Calculated properties

1. Mg2CdY3Cu3 in Amm2, -2.25% biaxial strain in the (001) plane, other dimensions held: HSE06 DOS within ~0.2 eV of E_F 0.621 states/eV per atom, elastic strain energy 10.30 meV per atom, average in-plane stress (tensile positive) -3.562 GPa
2. Ni3Co3W2 in #155, (0001) biaxial strain, ε_∥ = +2.25%, ε_⊥ = 0: r2SCAN (remark: doubtful) elastic strain energy 22.01 meV per atom
3. ZnGeF6 in P-31c: PBEsol mean atomic volume 11.6 Å^3/atom
4. Ti4CuAl in P4/mmm: r²SCAN-L (remark: doubtful: it includes the strain energy of another functional's geometry) heat of formation -0.19 eV/atom
5. Cs2K4I5Br in Amm2: PBEsol electron band mass 0.35 mₑ
6. Bi2SrS4 in #63: MACE-MPA-0+D3(BJ) (machine-learned potential) G_VRH 23.37 GPa, E_Hill 62.20 GPa, energy difference ΔE with respect to the R3m phase -217.2 meV per atom, Poisson's ratio (Hill) 0.331, longitudinal sound velocity v_l (polycrystalline) 3.970 km/s, polycrystalline transverse sound velocity 1.997 km/s
7. Na5CuN2 in I4/mmm, +1% uniaxial strain along [001]: PBEsol mean atomic volume 23.1 Å^3/atom
8. ordered LiAlSe0.5S1.5 in #1: HSE06 mean atomic volume 20.5 Å^3/atom
9. MoS2 (molybdenum disulphide) in #166: TM DOS within ~0.2 eV of E_F 0.477 states/eV per atom, Fermi velocity averaged over the Fermi surface 3.364 10⁵ m/s
10. Re5Fe3 in Cmmm: MACE-MPA-0 (machine-learned potential) G_VRH 120.9 GPa, E_Hill 315.2 GPa, Poisson's ratio (Hill) 0.303, longitudinal sound velocity v_l (polycrystalline) 5.014 km/s, polycrystalline transverse sound velocity 2.663 km/s, Debye temperature (elastic) 373.2 K
11. C6H16I2N2Pd in C2/c, at 2 GPa: HSE06 calculated energy gap 2.65 eV
12. Ba2PbTiO6 in Fm-3m: PBEsol direction-averaged optical dielectric constant 6.086, long-wavelength refractive index n_∞ averaged over polarisation directions 2.467, signed birefringence (n_ε − n_ω) 0.000, lowest optical phonon frequency at Γ (imaginary shown as negative) 42.51 1/cm
13. InLa5Se4 in #87: r2SCAN length of lattice vector a 9.835 Å, cell parameter along the c axis 6.195 Å, density 6.236 g/cm3, average nearest-neighbor distance 3.076 Å
14. ordered ScIn0.5Ga0.5O3 in #146, ordered R3 structure with 67% unlike-atom pairs: B3LYP calculated energy gap 5.47 eV
15. Be2Sn2P3Bi in #5: rVV10 heat of formation -0.08 eV/atom
16. ordered MgTe0.75S0.25 in #38: OFR2 calculated energy gap 2.00 eV
17. Ni4Sn3Bi in Cm: SG4 DOS within ~0.2 eV of E_F 0.493 states/eV per atom
18. Ga5Ir2Ba in #71: PBEsol B_0 54 GPa
19. In2O3 (indium(III) oxide) in #36, biaxially strained by -3% in the (001) plane: HSEsol calculated lowest direct band-gap energy E_dir 2.726 eV [experiment: unstrained In2O3 (Ia-3): band gap = 2.61 eV]
20. Xe (xenon) in #225, relaxed from R-3m: r²SCAN+D3(BJ) energy relative to the face-centred cubic (fcc) structure 0.00 meV per atom
21. SnPt4S10 in C2/m, at 1.5 GPa: r²SCAN+D3(BJ) length of lattice vector a 21.11 Å, lattice parameter b 3.565 Å, cell parameter along the c axis 8.051 Å, density 7.149 g/cm3, average nearest-neighbor distance 2.393 Å, shortest S–X distance (X in the first shell) 2.379 Å
22. AuMo4GeC2 in #187: rMS-RPBEl calculated energy gap 0.00 eV
23. IrMo3 in #156, using the Ru3Ir cell parameters: PBEsol DOS within ~0.4 eV of E_F 0.968 states/eV per atom
24. Ti2Zr3Si3 in #63, biaxially strained by +1% in the (100) plane: PBEsol DOS within ~0.4 eV of E_F 0.897 states/eV per atom, elastic strain energy 1.443 meV per atom, average in-plane stress (tensile positive) 1.398 GPa
25. AuIn3Sr4N4 in #107, (001) biaxial strain, ε_∥ = +1.5%, ε_⊥ = 0: r2SCAN average nearest-neighbor distance 2.245 Å, shortest Au–X distance (X in the first shell) 2.095 Å, maximum first-shell bond length around gold 2.095 Å
26. AgPt6Zr in #123: r2SCAN calculated energy gap 0.00 eV
27. Al7P4As3 in #160: TASK hole effective mass (harmonic mean over directions) 0.462 mₑ
28. CrB-type ScSi in Cmcm: PBEsol mean atomic volume 17.7 Å^3/atom
29. Hg4PbSSe4 in #160: mBEEF DOS within ~0.2 eV of E_F 0.331 states/eV per atom
30. Mo3Ti in #225: vdW-DF3-opt2 DOS within ~0.2 eV of E_F 0.789 states/eV per atom, Fermi velocity averaged over the Fermi surface 5.780 10⁵ m/s
31. Rb2LaBiS4 in P2/m, at 1 GPa: RS-DDH calculated lowest direct band-gap energy E_dir 3.165 eV
32. VRb2SeCl5 in #107, using the Rb2NbSeCl5 cell parameters: r²SCANh calculated lowest direct band-gap energy E_dir 1.810 eV, median photon energy of the optical transitions 5.378 eV